DFT results

compound; space group; theory; ΔE_f [eV atom⁻¹]
AlAs2B3P2; Cmm2; PET-OMat-S (machine-learned potential); -0.1
CsRbTe; F-43m; PET-OMAD-S (machine-learned potential); -1.0
VMnGa; I4mm; r2SCAN; -0.1
AlIn2LuSSe5; P1; r2SCAN; -1.1
Al6Ba2CuZn; R-3m; HSE06; -0.1
Al4Ir5Zn; P4/mmm; PBEsol; -0.8
Mg5Si; P-62m; AM05; 0.1
HgSb4Sn2Zn; I-4; PET-OMat-S (machine-learned potential); 0.0